Relaxed structures from a DFT study of randomly placed Ag atoms on W sites in W (Im-3m); 12.0 per 100 lattice sites

They can include metastable forms, forms that only their symmetry keeps from distorting, and reference structures, such as a clean host or a free molecule. Many lattices were held, and may come from another functional. Learned potentials proposed many of the starting structures, and made any amorphous part.

A periodic cell (24 Ag and 176 W atoms), relaxed in PBEsol with the lattice free:
200
Lattice="-3.1408 -6.3007 -12.6157 3.145 -12.595 6.3037 -14.1826 -1.5745 4.7427" pbc="T T T"
W -3.183 -6.313 -12.567
W -4.732 -7.867 -11.061
W -6.285 -9.432 -9.45
W -3.157 -9.447 -9.473
W -6.301 -6.288 -9.454
W -3.208 -6.287 -9.42
Ag -1.585 -14.162 -7.874
W -7.808 -11.019 -7.874
W -4.731 -11.029 -7.871
W -1.616 -10.998 -7.92
W -14.122 -7.925 -7.874
W -11.046 -7.861 -7.893
W -4.697 -7.886 -7.886
W -7.835 -7.839 -7.908
W -4.737 -4.73 -7.869
Ag -1.561 -7.845 -7.837
W -6.365 -15.767 -6.26
W -3.164 -15.778 -6.26
Ag -12.579 -12.56 -6.318
W -9.483 -12.597 -6.349
W -6.324 -12.57 -6.298
W -3.174 -12.56 -6.265
W -12.549 -9.487 -6.289
W -3.188 -9.455 -6.278
Ag -9.419 -9.446 -6.309
W -6.337 -9.441 -6.299
W -12.62 -6.327 -6.316
W -9.45 -6.346 -6.302
W -6.297 -6.302 -6.303
W -15.751 -9.396 -6.248
W -3.173 -6.248 -6.232
W -1.651 -14.216 -4.769
W -1.639 -11.029 -4.751
W -1.553 -7.969 -4.755
W -4.75 -7.886 -4.76
W -7.847 -4.748 -4.752
W -7.806 -17.366 -4.684
W -4.723 -17.321 -4.711
W -1.546 -17.326 -4.713
W -14.169 -14.178 -4.712
W -4.741 -14.169 -4.745
W -11.025 -14.14 -4.683
W -7.838 -14.106 -4.722
W -14.18 -11.007 -4.711
W -11.003 -11.018 -4.657
W -7.849 -11.039 -4.69
W -4.735 -11.024 -4.708
W -14.095 -7.883 -4.694
W -11.028 -7.862 -4.706
W -7.853 -7.846 -4.689
W -4.742 -4.718 -4.747
W -1.589 -4.687 -4.743
W -9.49 -18.874 -3.196
W -6.305 -18.91 -3.155
W -12.557 -15.847 -3.174
W -3.18 -15.754 -3.15
W -12.588 -12.612 -3.239
W -9.435 -12.631 -3.153
Ag 0.009 -12.637 -3.18
W -9.438 -9.437 -3.168
W -3.165 -9.41 -3.152
W -15.795 -6.294 -3.197
W -12.572 -6.295 -3.164
W -3.197 -3.208 -3.173
Ag -9.429 -15.741 -3.139
W -6.339 -15.748 -3.125
W -0.033 -15.692 -3.119
W -6.279 -12.602 -3.135
W -3.143 -12.593 -3.127
W -0.052 -9.588 -3.15
W -12.581 -9.493 -3.139
W -6.306 -9.448 -3.143
W -9.426 -6.265 -3.136
W -6.261 -6.283 -3.127
Ag -3.145 -6.334 -3.118
W -6.346 -3.123 -3.147
W -4.737 -17.317 -1.577
Ag -14.148 -14.201 -1.562
W -4.736 -14.177 -1.59
W -1.63 -14.206 -1.573
W -14.176 -11.165 -1.58
W -11.001 -11.03 -1.583
W -7.873 -11.014 -1.565
W -4.726 -11.035 -1.57
W -1.626 -11.007 -1.585
Ag -14.186 -7.862 -1.574
W -11.008 -7.861 -1.597
W -7.89 -7.867 -1.57
W -4.779 -7.929 -1.565
W -1.453 -7.935 -1.579
W -7.858 -4.753 -1.557
W -14.169 -4.744 -1.565
W -4.769 -4.676 -1.567
W -1.493 -4.638 -1.581
Ag -1.592 -1.569 -1.599
W -7.857 -17.36 -1.544
W -14.219 -17.3 -1.518
W -10.993 -17.319 -1.528
W -11.072 -14.142 -1.535
W -7.852 -14.149 -1.539
W -11.051 -4.753 -1.543
Ag -12.595 -18.924 0.033
W -12.537 -15.878 0.007
W -6.3 -15.765 0.029
W -9.432 -15.748 -0.027
W -3.163 -15.749 -0.004
W 0.01 -15.703 -0.01
W -9.44 -12.6 -0.007
W -6.282 -12.589 0.011
W -3.132 -12.588 0.035
Ag 0.013 -12.593 -0.016
W -12.539 -12.543 -0.016
Ag -12.669 -9.451 -0.011
W -6.315 -9.455 0.008
W 0.011 -9.519 0.034
W -9.471 -9.449 -0.028
W -3.14 -9.407 -0.019
W -12.593 -6.313 0.019
W -9.436 -6.278 0.029
W -6.264 -6.304 0.043
Ag -3.134 -6.312 -0.025
W -0.042 -6.291 0.034
W -3.161 -3.195 0.031
W 0.038 -3.156 0.019
W -9.458 -3.119 -0.038
W -6.301 -3.14 0.019
W -4.742 -14.168 1.51
W -11.036 -7.858 1.517
W -7.878 -7.915 1.53
W -7.876 -4.676 1.529
W -10.997 -17.317 1.618
W -7.881 -17.342 1.551
W -11.061 -14.185 1.574
W -1.576 -14.232 1.571
W 1.584 -14.2 1.63
W -7.905 -14.146 1.552
W -10.966 -11.05 1.578
W -7.868 -11.018 1.575
W -4.747 -11.01 1.564
W -1.591 -10.974 1.563
W -4.709 -7.934 1.581
W -1.535 -7.888 1.637
W -14.274 -7.811 1.574
W -14.147 -4.729 1.573
W -11.072 -4.704 1.563
W -4.724 -4.657 1.573
W -1.551 -4.681 1.602
W -7.876 -1.59 1.611
W -4.727 -1.558 1.584
W -9.417 -15.737 3.142
W -12.539 -12.577 3.109
W -9.436 -12.602 3.125
W -0.087 -12.579 3.103
Ag -12.62 -9.462 3.139
W -3.181 -9.503 3.122
W -0.005 -9.507 3.135
W -9.455 -9.362 3.103
Ag -9.485 -6.287 3.144
Ag -6.298 -6.296 3.137
W -3.2 -6.256 3.083
W -0.015 -6.233 3.131
W -9.473 -3.176 3.134
W -12.525 -15.784 3.175
Ag -6.309 -15.736 3.165
W -6.271 -12.611 3.186
Ag -3.141 -12.619 3.16
W -6.31 -9.427 3.196
W -12.563 -6.314 3.159
W -6.295 -3.165 3.199
W -12.657 -3.107 3.168
W -11.062 -14.162 4.733
W -7.964 -14.172 4.721
W -7.963 -11 4.653
W -4.704 -10.98 4.695
W 1.612 -11.016 4.741
W -7.902 -7.905 4.686
W -4.635 -7.855 4.731
Ag -1.598 -7.878 4.713
W -11.083 -4.662 4.738
W -7.91 -4.653 4.685
W -4.669 -14.222 4.796
W -1.524 -14.185 4.771
Ag -11.005 -10.981 4.75
W -1.541 -10.973 4.774
W -11.087 -7.89 4.796
W -9.468 -15.75 6.292
Ag -6.318 -12.576 6.281
W -3.181 -12.603 6.284
W -0.04 -12.586 6.33
Ag -6.286 -9.439 6.308
W -9.393 -9.343 6.319
W -12.555 -6.272 6.318
W -12.584 -12.573 6.378
W -9.39 -12.62 6.354
W -12.648 -9.406 6.351
W -11.058 -14.171 7.816
W -11.011 -10.981 7.825
W -7.947 -10.973 7.849
W -7.876 -14.227 7.888
Ag -9.466 -12.611 9.477

A periodic cell (24 Ag and 176 W atoms), relaxed in PBEsol with the lattice free:
200
Lattice="0.0015 -6.3065 -12.6096 -12.6193 -6.3026 3.1519 -6.2973 12.5869 -6.291" pbc="T T T"
Ag -7.866 4.658 -17.323
W -15.761 0.007 -15.753
W -12.645 3.147 -15.763
W -12.615 0 -15.73
W -9.425 0.006 -15.748
W -9.487 3.098 -15.697
W -6.241 3.08 -15.727
W -6.289 6.31 -15.706
W -7.866 4.692 -14.284
W -17.388 -1.565 -14.203
W -14.168 -1.574 -14.204
W -11.029 -1.602 -14.2
W -7.891 -1.571 -14.151
W -4.702 -1.564 -14.155
W -17.345 1.539 -14.156
W -11.054 1.539 -14.181
W -7.852 1.529 -14.185
W -4.745 1.543 -14.168
W -4.728 4.717 -14.184
W -11.066 4.756 -14.196
W -14.176 1.549 -14.139
W -9.391 -6.299 -12.589
Ag -6.255 -6.294 -12.579
Ag -15.757 -3.162 -12.618
W -12.639 -3.162 -12.621
W -6.295 -3.189 -12.59
W -3.124 -3.153 -12.62
W -9.472 -3.149 -12.56
W -15.751 -0.05 -12.608
W -12.611 -0.014 -12.599
W -9.46 0.021 -12.599
W -6.299 -0.026 -12.597
W -3.155 -0.031 -12.642
W -15.751 3.131 -12.627
W -12.587 3.136 -12.617
Ag -9.445 3.161 -12.609
W -6.347 3.161 -12.589
W -9.375 6.193 -12.572
Ag -6.331 6.284 -12.61
W -11.083 -7.838 -11.069
W -11.055 -4.735 -11.057
W -11.05 -1.563 -11.067
W -14.192 -7.896 -11.024
W -4.676 -7.939 -11.014
W -7.868 -7.847 -11.005
W -14.176 -4.769 -10.985
W -7.921 -4.731 -11.026
W -4.636 -4.716 -10.999
W -1.555 -4.737 -11.045
W -14.163 -1.553 -10.987
W -4.69 -1.555 -11.031
W -7.874 -1.545 -11.04
W -11.053 1.544 -11.017
W -7.842 1.545 -11.013
W -17.33 1.573 -11.042
W -14.196 1.563 -11.022
W -4.701 1.569 -11.045
W -14.207 4.704 -10.978
W -11.066 4.732 -10.989
W -7.863 4.71 -10.961
W -4.676 4.673 -10.996
W -7.892 7.873 -10.992
W -15.841 -3.166 -9.567
W -12.586 -9.458 -9.456
Ag -9.471 -9.441 -9.479
W -12.597 -6.346 -9.474
W -6.325 -6.304 -9.524
W -3.141 -6.31 -9.47
W -12.522 -3.156 -9.526
W -3.144 -3.147 -9.543
W -15.823 0.026 -9.478
W -3.202 0.008 -9.497
W -15.788 3.129 -9.467
W -12.621 3.103 -9.524
W -9.435 3.099 -9.51
W -6.284 6.282 -9.462
W -12.615 6.389 -9.513
W -9.483 -6.309 -9.445
Ag -9.477 -3.149 -9.435
Ag -6.276 -3.145 -9.403
W -9.488 -0.055 -9.444
W -12.616 0.025 -9.448
W -6.353 -0.023 -9.444
W -18.879 3.077 -9.42
W -6.294 3.116 -9.435
W -3.196 3.132 -9.397
W -9.425 6.305 -9.427
W -6.307 9.437 -9.44
W -14.181 -7.869 -7.877
W -11.06 -7.871 -7.854
W -11.116 -4.755 -7.869
Ag -14.194 -4.689 -7.897
Ag -4.684 -4.74 -7.855
W -1.645 -4.648 -7.916
Ag -14.212 -1.622 -7.896
Ag -1.588 -1.585 -7.864
W -14.202 1.569 -7.872
W -11.046 1.604 -7.873
W -7.896 1.552 -7.893
W -4.721 1.566 -7.9
W -17.296 4.708 -7.859
Ag -14.165 4.695 -7.873
Ag -11.074 4.692 -7.884
W -7.862 4.664 -7.891
W -4.737 4.71 -7.86
W -11.033 7.87 -7.872
W -7.857 7.859 -7.896
W -4.723 7.853 -7.863
W -7.873 -7.871 -7.837
W -7.887 -4.78 -7.849
W -7.963 -1.552 -7.833
Ag -4.727 -1.584 -7.824
W -11.11 -1.54 -7.845
W -17.326 1.575 -7.849
W -9.509 -3.184 -6.351
W -12.597 -9.478 -6.324
W -12.581 -6.316 -6.299
W -9.469 -6.324 -6.316
W -6.324 -6.335 -6.32
W -6.383 -3.232 -6.269
W -15.778 0.009 -6.277
W -12.602 0.008 -6.279
W -9.495 0.009 -6.313
Ag -6.301 -0.045 -6.258
W -3.163 0.052 -6.256
W -15.799 3.145 -6.25
W -9.392 3.102 -6.314
W -6.277 3.098 -6.269
W -3.132 3.148 -6.291
W -15.793 6.336 -6.259
Ag -9.477 6.263 -6.305
W -6.334 6.262 -6.311
W -12.622 6.403 -6.277
W -9.477 9.352 -6.306
W -6.272 9.397 -6.313
W -12.597 -3.164 -6.25
W -3.123 -3.17 -6.192
W -12.641 3.051 -6.246
W -7.909 -4.754 -4.806
W -4.717 -4.754 -4.794
W -11.067 -4.733 -4.751
W -7.943 1.568 -4.754
W -4.694 4.735 -4.752
W -11.066 -7.886 -4.714
W -14.199 -4.768 -4.75
W -14.195 -1.595 -4.745
Ag -7.898 -1.575 -4.695
W -4.627 -1.599 -4.735
W -1.542 -1.574 -4.727
W -11.032 -1.54 -4.706
W -14.202 1.555 -4.722
W -11.038 1.619 -4.698
W -4.652 1.57 -4.739
W -1.576 1.571 -4.728
W -17.335 4.696 -4.717
W -14.175 4.705 -4.743
Ag -11.024 4.701 -4.719
W -7.876 4.712 -4.728
W -14.124 7.827 -4.691
W -4.742 7.834 -4.738
W -11.062 7.874 -4.695
W -7.864 7.88 -4.682
W -9.503 -6.262 -3.172
W -12.632 -3.187 -3.169
Ag -6.325 -3.14 -3.166
W -15.769 -0.008 -3.153
W -12.615 -0.001 -3.185
Ag -6.288 3.133 -3.156
W -3.15 3.171 -3.154
W -6.284 6.225 -3.152
W -12.609 -6.301 -3.123
Ag -9.435 -3.18 -3.131
W -3.188 -3.158 -3.136
W -3.124 -0.001 -3.146
W -9.452 0.09 -3.144
W -6.249 0.059 -3.065
W -15.754 3.15 -3.109
W -12.612 3.13 -3.121
W -9.386 3.142 -3.095
W -11.12 -4.771 -1.596
W -14.159 -1.588 -1.584
Ag -11.002 -1.614 -1.586
W -4.673 -1.574 -1.583
W -1.568 -1.584 -1.557
W -7.91 -1.474 -1.607
W -14.175 1.539 -1.582
W -11.047 1.563 -1.556
W -4.654 1.589 -1.564
W -1.567 1.566 -1.568
W -7.837 -4.851 -1.54
W -7.909 1.6 -1.544
W -12.62 -6.313 0.003
W -12.637 -3.188 0.02
Ag -9.44 -3.175 0.008
W -6.347 -3.066 -0.049
W -15.755 0.013 -0.006
W -12.625 0.001 -0.002
W -3.182 0.008 -0.006
W -11.085 -4.765 1.593
W -12.617 -6.296 3.134

A periodic cell (24 Ag and 176 W atoms), relaxed in PBEsol with the lattice free:
200
Lattice="-0.0062 12.6005 6.2887 -0.0033 6.316 -12.6089 -15.7463 0.0078 -0.0002" pbc="T T T"
W -6.293 6.329 -12.599
W -3.133 6.328 -12.583
Ag -12.584 6.358 -12.561
W -4.666 7.837 -11.014
Ag -14.174 7.903 -11.019
Ag -7.874 7.918 -11.008
W -1.534 7.887 -11.028
W -10.962 7.952 -10.951
W -12.597 6.272 -9.464
W -3.148 6.301 -9.456
W -3.129 9.423 -9.486
W -12.6 9.548 -9.461
W -9.434 9.606 -9.47
W -9.435 6.283 -9.44
W -6.272 6.307 -9.434
W -0.013 6.297 -9.448
Ag -6.308 9.48 -9.444
W -0.028 9.483 -9.429
W -12.556 12.642 -9.413
Ag -9.478 12.647 -9.429
W -4.817 14.122 -7.956
W -7.871 4.735 -7.876
W -4.732 4.726 -7.889
W -1.606 4.75 -7.896
W -14.142 4.752 -7.895
W -14.135 7.895 -7.907
Ag -11.022 7.913 -7.889
W -7.931 7.863 -7.854
W -4.715 7.869 -7.854
W -1.562 7.888 -7.855
W -14.217 11.037 -7.894
Ag -4.726 11.055 -7.912
W -1.634 11.069 -7.889
W -14.173 14.209 -7.879
Ag -7.876 14.203 -7.889
Ag -1.616 14.21 -7.904
W -11.043 14.305 -7.864
W -11.015 4.744 -7.847
W -11.021 10.976 -7.832
W -7.876 11.068 -7.781
Ag -3.171 15.733 -6.365
W -12.591 15.86 -6.384
W -12.655 3.186 -6.259
W -9.432 3.17 -6.269
W -15.724 6.259 -6.33
W -12.612 6.304 -6.279
W -9.43 6.288 -6.271
W -6.303 6.309 -6.308
W -3.188 6.277 -6.322
W -6.311 9.437 -6.295
W -3.165 9.445 -6.325
W -15.744 9.467 -6.329
W -12.638 9.5 -6.264
W -9.425 9.474 -6.265
W -15.732 12.574 -6.331
Ag -12.592 12.636 -6.283
W -9.492 12.561 -6.319
W -6.338 12.593 -6.274
W -9.46 15.833 -6.317
W -0.045 15.843 -6.345
W -3.149 12.623 -6.243
W -6.308 15.781 -6.247
W -4.754 4.676 -4.755
W -11.04 7.884 -4.752
W -4.729 11.042 -4.773
W -7.925 14.21 -4.764
W -11.019 4.73 -4.714
W -7.865 4.734 -4.721
W -1.575 4.744 -4.732
W -14.151 4.752 -4.692
Ag -1.598 7.845 -4.71
W -14.21 7.896 -4.736
W -7.882 7.878 -4.723
W -4.742 7.9 -4.744
W -14.211 11.031 -4.699
W -11.016 11.01 -4.682
W -7.876 11.042 -4.709
W -1.588 11.004 -4.75
Ag -14.173 14.232 -4.748
Ag -11.041 14.207 -4.685
W -4.763 14.169 -4.725
W -1.527 14.158 -4.743
W -14.234 17.329 -4.726
W -11.005 17.327 -4.692
W -4.74 17.344 -4.742
W -7.868 17.384 -4.741
W -1.584 17.351 -4.74
W -15.743 3.145 -3.195
W -9.455 3.165 -3.157
W -6.319 6.278 -3.198
Ag -3.173 6.32 -3.152
W -6.324 9.485 -3.192
W -3.15 9.564 -3.158
W -9.41 12.546 -3.159
W -6.308 12.617 -3.162
W -3.163 12.624 -3.177
W -0.035 12.595 -3.167
W -9.41 15.814 -3.157
W -6.314 15.763 -3.164
W -3.175 15.754 -3.208
W -12.595 3.161 -3.146
W -6.329 3.16 -3.082
W -3.119 3.199 -3.131
W -15.714 6.274 -3.135
W -12.588 6.309 -3.144
W -9.451 6.313 -3.147
W -12.602 9.43 -3.141
W -9.457 9.439 -3.148
W -15.731 9.463 -3.118
W -12.63 12.502 -3.144
W -0.055 15.782 -3.109
W -12.634 15.878 -3.134
W -14.116 14.15 -1.655
W -14.189 1.605 -1.587
W -11.011 1.622 -1.587
W -7.923 1.574 -1.55
W -4.631 1.572 -1.586
W -1.555 1.578 -1.578
W -14.158 4.729 -1.565
W -11.023 4.749 -1.581
W -7.905 4.748 -1.6
W -4.728 4.721 -1.589
W -1.551 4.716 -1.562
W -14.157 7.876 -1.579
W -11.02 7.894 -1.587
W -7.855 7.883 -1.581
Ag -4.713 7.866 -1.622
W -1.479 7.853 -1.6
W -14.17 11.025 -1.577
W -11.034 11.046 -1.562
W -7.89 11.027 -1.584
W -1.565 11.049 -1.616
W -4.759 11.061 -1.628
Ag -11.032 14.208 -1.606
W -7.918 14.178 -1.604
W -4.75 14.19 -1.577
W -1.61 14.168 -1.632
Ag -3.163 9.416 -0.064
W -3.146 12.567 -0.061
W -3.111 15.764 -0.061
Ag -6.291 3.13 0.013
W -3.169 3.141 -0.013
W -12.565 3.156 -0.024
W -9.448 3.211 -0.016
W -0.01 3.16 -0.036
W -15.724 6.302 -0.01
W -12.586 6.301 0.007
W -9.462 6.325 0.024
W -6.309 6.251 -0.03
W -3.111 6.287 -0.025
W -12.619 9.462 -0.008
W -9.457 9.454 -0.025
W -6.301 9.47 -0.022
W -0.023 9.464 0.019
W -12.618 12.586 0.022
W -9.447 12.596 0.025
W -6.345 12.605 -0.041
W -0.006 12.639 -0.024
Ag -15.735 15.744 -0.036
W -6.331 15.762 -0.037
W -7.888 4.776 1.531
W -1.569 7.793 1.532
W -7.875 7.901 1.547
W -4.768 7.868 1.537
W -7.879 11.018 1.542
W -4.726 11.039 1.545
W -14.163 11.061 1.54
W -1.579 11.084 1.535
W -11.024 14.185 1.543
W -7.887 14.21 1.549
W -14.172 4.708 1.574
W -11.052 4.741 1.564
W -1.556 4.706 1.569
W -4.662 4.759 1.581
W -14.157 7.84 1.565
W -11.042 7.924 1.564
W -11.035 11.045 1.57
W -14.162 14.171 1.579
Ag -4.745 14.173 1.574
W -1.624 14.179 1.571
W -6.318 9.443 3.049
W -3.151 9.445 2.955
W -15.699 6.301 3.131
W -6.324 6.293 3.052
W -3.146 6.29 3.058
Ag -0.036 9.437 3.134
W -12.656 9.485 3.128
W -9.485 9.477 3.116
W -15.734 12.595 3.124
W -9.418 12.608 3.142
W -3.077 12.614 3.129
W -12.58 12.618 3.171
Ag -6.291 12.605 3.16
W -14.187 11.049 4.731
W -7.874 10.969 4.746
Ag -4.721 10.989 4.687
W -11.015 11.051 4.689
W -1.614 11.094 4.7
W -9.493 12.607 6.26
W -0.017 12.599 6.253
